DFT results

crystal & space group & system & method & remark & result \\
\hline
the aqueous conversion of [Sc(C6H5O7)(OH)(H2O)3]⁻ (distorted capped trigonal prismatic, singlet, ligand bound by 1 alcohol OH and 2 carboxyl O, protonated at coordinated alcohol O) to [Sc(C6H5O7)(OH)(H2O)2]⁻ (octahedral, singlet, ligand bound by 1 alcohol OH and 2 carboxyl O, protonated at coordinated alcohol O) & - & balanced by liquid water; ligand, in any protonation state: citrate & r2SCAN-D4/SMD//B3LYP-D4 with no outer waters & not checked against measurements & standard Gibbs energy difference (products − reactants) at 25 °C -9.8 kJ/mol \\
bond scission of adsorbed SiF$_3$N(CH$_3$)$_2$ that gives N(CH$_3$)$_2$* and SiF$_3$* on the Si-terminated (110) surface of Mo$_5$Si$_3$ & - & - & harmonic transition-state theory on r2SCAN+rVV10//rev-vdW-DF2 & the same calculation in rev-vdW-DF2 missed its lab check on barriers; DFT didn't follow the whole path & 200 °C forward rate constant, log10(k/s⁻¹) 7.7; 300 °C forward rate constant, log10(k/s⁻¹) 8.3; 400 °C forward rate constant, log10(k/s⁻¹) 8.7; log10 of the reverse rate constant in s⁻¹ at 300 °C, per site at unit coverages 0.2; reactive sticking coefficient at 300 °C (log10) -4.1 \\
pristine monoclinic HfO$_2$($\bar{1}$11) & - & F atom (bonded to 2 Hf of the surface) of the adsorbed product of the step WF6 → WF5* + F*, at a coverage of 0.76/nm² & PBEsol ΔSCF on r2SCAN+rVV10 geometries & not checked against measurements; the product may have lower forms & ΔBE(F 1s) vs. F bonded to W in WF$_6$(g) -3.92 eV \\
Si DB with Si_2O backbonding near the HfO$_2$/Si(001) interface & - & 0.6 Å into the Si from interface 2, the lower (001) face of Si against HfO2, total charge 0, reaction: among the atoms of Si-F + H2O, a step that breaks Si-F, Hf-O, O-Hf, Hf-O and O-H and forms Si-O, O-Hf, O-H, Hf-F and Hf-O & r2SCAN+rVV10 + transition-state theory with a kT/h prefactor & one path at one site in one model; a more direct path may be much lower; an end point may not be fully relaxed; the products have a lower arrangement; not checked against measurements & log10 of the ZPE-corrected reverse rate constant in s⁻¹ at 125 °C 7.4; log10 of the ZPE-corrected reverse rate constant in s⁻¹ at 400 °C 9.9 \\
theta-Al$_2$O$_3$ & - & complex of a substitutional Hf impurity at the Al site and a H interstitial defect, most stable geometry for each charge state & DFT-r2SCAN & the supercell may bias an open shell's anisotropy; not checked against measurements & strain derivative of the defect formation energy, dE_f/dε, for biaxial tension in the (001) plane, q = -1, E$_F$ at the VBM -268 meV/%; formation energy change per unit tensile strain under [100] uniaxial stress, q = -1, E$_F$ at the valence band maximum -57 meV/% \\
w-AlN & - & complex of a substitutional Sc impurity at the Al site and a missing N atom, charge -2, spin 1/2, about C1 symmetry, nucleus: Al with 4 N at 1.86 to 1.90 Å, 5.27 Å from the atom with the most spin & PBEsol on HSE06 geometries & - & ²⁷Al C$_Q$ -2.59 MHz; ∫(ρ↑ − ρ↓) dV over the atom's Voronoi cell 0.011 electrons \\
amorphous phase of In-Ga-Zn-O with 2:1:1 cation stoichiometry & - & O atom (bonded to 2 In and 1 Ga; 3.00 Å from the defect) at interstitial H (charge -1; as H on metal; nearest metals In at 1.8 Å, In at 2.7 Å, Zn at 2.8 Å, Zn at 2.9 Å and Zn at 3.5 Å) & HSE06 on r2SCAN geometries & such values missed their lab check; a learned potential made the glass; usually not the lowest form at this charge & nuclear quadrupole coupling constant C_Q of ¹⁷O 4.85 MHz \\
clean InAs(110) & - & reaction Bi(CH3)3(g) → Bi(CH3)2* + CH3* (dissociative adsorption; Bi(CH3)2 goes to the As atom and CH3 to the In atom) at two bonded surface atoms (bare In and bare As), 1.57 nm² cell & r2SCAN+rVV10 & - & Bi-As internuclear distance across the new bond in the optimized product structure 2.73 angstrom; C-In internuclear distance across the new bond in the optimized product structure 2.17 angstrom \\
Al$_7$BN$_8$ & Cm & substitutional Er impurity at the B site, ordered alloy & DD-RSH-CAM & the carriers may be the host's own; 4f levels left out & transition level ε(1+/0) measured from the VBM 0.24 eV; transition level ε(1+/0) measured down from the CBM 5.65 eV \\
amorphous SiO$_2$ structure of typical density obtained via bond-switching moves & - & reaction Si-O + HCl → Si-Cl + H-O of one molecule with one Si-O bond, for one 1.62 Å Si–O bond chosen for its low-energy transition state, attacked Si coordinated by 4 O, leaving O by 2 Si, Si–O–Si angle 122° & transition-state theory on r2SCAN+rVV10 & not checked against measurements; the glass is a bond-switching model; the attacked bond doesn't fully break; no tunnelling or back reaction & log10(A/s⁻¹) at 25 °C (ZPE term included in A) 13.3; intrinsic rate constant at 400 °C with the molecule in place at the bond (log10 of the value in s⁻¹) 8.3; log₁₀ k$_{eff}$ (effective rate per bond in s⁻¹, equilibrium with 1 bar gas, 400 °C) 1.8; log10(A/s⁻¹) at 400 °C (ZPE term included in A) 12.9; intrinsic rate constant at 900 °C with the molecule in place at the bond (log10 of the value in s⁻¹) 10.1; log₁₀ k$_{eff}$ (effective rate per bond in s⁻¹, equilibrium with 1 bar gas, 900 °C) 3.5 \\
O interstitial in amorphous In-Ga-Zn-O (In:Ga:Zn = 1:4:1) & - & site adopting a peroxide structure at charge 0, where one O sits 1.90 Å from Ga and 2.00 Å from Zn, and the other 2.00 and 2.18 Å from two Ga, electron chemical potential at the CBM, energies relative to ½O$_2$ & DFT-HSE06 & a learned potential made the glass; not checked against measurements, and a related check on crystals missed; one site in one model; a lower form exists & E$_f$ (q = -2) -2.13 eV \\
substitutional carbon on the silicon site in the vicinity of the polar-face 4H-SiC/SiO$_2$ interface & - & 0.9 Å into the amorphous SiO2 from interface 2, the C face, (000-1), of 4H-SiC against SiO2, at a site bonded to 1 C + 3 O & DFT-HSE06 & one site in one model; shallow levels aren't counted & most stable charge state from the VBM to the CBM of 4H-SiC 0.00 e \\
Si-I & - & complex of substitutional Bi and substitutional Sb, M$_{tot}$ = 1 μ_B at q = +1, M$_{tot}$ = 0 μ_B at q = 0 & DFT-HSE06 & it has rearranged away from the named sites; the pair isn't bound at some charges; one vibration describes it poorly; from an extrapolated curve; such barriers missed their lab check, and real ones can be far lower & classical barrier for electron capture at charge state +1 (configuration-coordinate diagram) 0.00 eV; electron capture barrier from Marcus theory (initial charge state +1) 0.00 eV; ΔE$_b$ for h⁺ capture (Marcus), initial charge state 0 0.18 eV \\
clean (111) surface of copper & - & N atom (in a molecule with no bond to the surface; bonded to 3 C) of intact adsorbed NEt3, at a coverage of 1.14/nm² & r2SCAN ΔSCF on r2SCAN+rVV10 geometries & not checked against measurements; a charge-transfer final state, so the main line may lie higher & core-level N 1s binding-energy shift (relative to N bonded to 3 C in gaseous NEt3, after adding the adsorbate-free surface's work function) -0.41 eV; final-state (screening) part of the N 1s shift (relative to N bonded to 3 C in gaseous NEt3, after adding the adsorbate-free surface's work function) -2.39 eV \\
GaN, layered hexagonal, buckling suppressed by constraint, cation-site dopants Ca (16.7%) and Zr (16.7%) & - & Ga$_{32}$Ca$_8$Zr$_8$N$_{48}$ SQS supercell, one configuration, coherent with wurtzite (0001) at -2% biaxial strain & DFT-r2SCAN & not checked against measurements & total energy difference with respect to the wurtzite-phase film 396.1 meV per formula unit \\
the reaction Ir(cod)(Cp)* + O* → Ir(cyclo[CCH2CH2CHCHCH2CH2CH])(Cp)* + OH* on Ir(211) precovered with 7.7 O per nm² & - & 1.82 nm² cell, cod: 1,5-cyclooctadiene & harmonic transition-state theory on optB88-vdW//rev-vdW-DF2 & the same calculation in rev-vdW-DF2 missed its lab check on clean surfaces' barriers; may be too fast, as any rise to the separated fragments isn't counted & 200 °C forward rate constant per site at unit coverages, log10(k/s⁻¹) 4.0; 300 °C forward rate constant per site at unit coverages, log10(k/s⁻¹) 5.7; 400 °C forward rate constant per site at unit coverages, log10(k/s⁻¹) 6.8 \\
NO adsorbed on Al-terminated Ni2Al3(10-11) & - & - & rev-vdW-DF2 & this method missed its lab check & adsorption energy E$_{ads}$ (negative = bound) -4.17 eV; energy of formation from NH$_3$(g), H$_2$O(g) and H$_2$(g) 0.04 eV \\
Rh & Fm$\bar{3}$m & [1$\bar{1}$0] step on the (110) surface, stepped (3 3 $\bar{1}$) face without reconstruction, monolayer steps, 5.7 Å terrace width, 7-coordinate Rh atom counting bonds up to 3.20 Å & DFT-PBEsol & - & z − z$_{bulk}$ (z along the outward normal of the vicinal surface) -0.14 angstrom; average bond length change relative to bulk -2.0 %; ε$_d$ − E$_F$ (occupied states only) -2.35 eV \\
pristine p(2×2)-reconstructed Ge(100) with buckled dimers & - & surface Ge atom (bonded to 3 Ge, and to C of the adsorbate; 0.4 Å below the adsorbate-free surface's top heavy atom) beside the adsorbed product of the step InMe3 → InMe2* + Me*, at a coverage of 0.78/nm² & PBEsol ΔSCF on r2SCAN+rVV10 geometries & its lab check passed, but had no case like this; a 3p hole stands in for the 3d one; the product may have lower forms & E$_B$(Ge 3d5/2) (adsorbate-free surface E$_{vac}$ = 0, calibrated to one experimental line) 33.87 eV; Ge 3d5/2 chemical shift referenced to the substrate's own Ge 3d5/2 line 0.05 eV \\
gas-phase ion-pair formation e⁻ + PdCp2 → PdCp⁺ + Cp⁻ + e⁻ & - & - & B2GP-PLYP-D3(BJ)//ωB97X-D3(BJ) & not checked against measurements; a ground state's spin is unsure & 0 K thermochemical threshold energy 7.59 eV \\
wet-etch scission of the Si-N bond in the silicon oxynitride cluster Si(OSiH$_3$)$_3$-NHSiH$_3$ by 2 × HF & - & 3 additional explicit water molecules, 1 M preassociated etchant, associative pathway & r2SCAN-D4/SMD//B3LYP-D4 & this method missed its lab check; ωB97M-V's Si-N barriers are far below those from measured etch rates & free energy of activation ΔG$_{act}$ (25 °C, max. rise from reactants or any prior minimum) 48.0 kJ/mol; log10 of the Eyring rate constant per bond (s⁻¹) at 25 °C and 1 M preassociated etchant 4.4 \\
the aqueous cleavage of the Si-Si bond of SiH(SiH3)F-SiH3 (a cluster model of silicon) by water (helped by NH3) & - & 3 further explicit waters, etchant at 1 mol/L, an alternative to the lowest path found, associative path & r2SCAN-D4/SMD//B3LYP-D4 & this method missed its lab check & free energy of activation ΔG$_{act}$ (25 °C, max. rise from reactants or any prior minimum) 38.8 kJ/mol \\
amorphous phase of In-Ga-Zn-O with 1:1:4 cation stoichiometry & - & In atom (with a share of the trapped electrons; neighbours O at 2.06, 2.09 and 2.13 Å; nearest metal Zn at 2.72 Å; 1.82 Å from the defect) at an O vacancy holding one H (charge -1; as H on metal; the missing O was bonded to 1 In and 2 Zn; nearest metals Zn at 1.6 Å, Zn at 1.8 Å, In at 1.8 Å, Zn at 2.8 Å and In at 2.9 Å) & DFT-r2SCAN & a learned potential made the glass; metals trap two of the electrons, and in HSE06 such forms are almost never as stable as charge +1 & increase in s-electron count within the atomic sphere relative to the same atom without the defect 0.10 \\
Pt$_2$Si & I4/mmm & freestanding 0.66-nm-thick (101)-oriented thin film, 6 atomic layers thick, Pt surface and Si subsurface layers on each side, 0.82 Å apart before relaxation & PBEsol on rescaled r2SCAN geometries & not checked against measurements & energy per atom relative to the bulk crystal at 0 K 0.436 eV/atom; excess energy per unit nominal surface area at 0 K 1.50 J/m² \\